According to r²SCAN, tetragonal AgTaN2 in I-42d, No. 122 has an electronic part of the relative permittivity (εel) of 7.58, a lowest optical phonon frequency ω_opt(Γ) of 56 cm⁻¹ and a max. Gamma-point phonon frequency (incl. LO/TO splitting) of 950 cm⁻¹. At the r²SCAN level, Sc2Si3O9 in P63/mcm shows an electronic part of the relative permittivity (εel) of 3.15, a lowest optical phonon frequency ω_opt(Γ) of 60 cm⁻¹ and a max. Gamma-point phonon frequency (incl. LO/TO splitting) of 1185 cm⁻¹. According to HSE06, orthorhombic ZnMnGeO4 in Pnma, No. 62 has an electronic part of the relative permittivity (εel) of 3.50, a lowest optical phonon frequency ω_opt(Γ) of 36 cm⁻¹ and a max. Gamma-point phonon frequency (incl. LO/TO splitting) of 834 cm⁻¹. According to r²SCAN, Ba4AgAuO6 in Cmcm has an electronic part of the relative permittivity (εel) of 4.96, a lowest optical phonon frequency ω_opt(Γ) of 51 cm⁻¹ and a max. Gamma-point phonon frequency (incl. LO/TO splitting) of 607 cm⁻¹. According to HSE06, orthorhombic BiMg2VO6 in Cmcm, No. 63 has an electronic part of the relative permittivity (εel) of 3.52, a lowest optical phonon frequency ω_opt(Γ) of 19 cm⁻¹ and a max. Gamma-point phonon frequency (incl. LO/TO splitting) of 1011 cm⁻¹. At the HSEsol level, Cd2Zn2TeSe3 in C2 shows an electronic part of the relative permittivity (εel) of 6.54, a lowest optical phonon frequency ω_opt(Γ) of 51 cm⁻¹ and a max. Gamma-point phonon frequency (incl. LO/TO splitting) of 236 cm⁻¹. According to r²SCAN, zircon-type TaBO4 has an electronic part of the relative permittivity (εel) of 4.78, a lowest optical phonon frequency ω_opt(Γ) of 162 cm⁻¹ and a max. Gamma-point phonon frequency (incl. LO/TO splitting) of 1163 cm⁻¹. According to HSE06, hexagonal InAlO3 in P63/mmc, No. 194 has an electronic part of the relative permittivity (εel) of 3.49, a lowest optical phonon frequency ω_opt(Γ) of 97 cm⁻¹ and a max. Gamma-point phonon frequency (incl. LO/TO splitting) of 790 cm⁻¹.